Within PBE, SnSiO4 [Cc] (-1% uniaxial strain along [100]) is found to have a mean electron mass of 0.75 electron masses.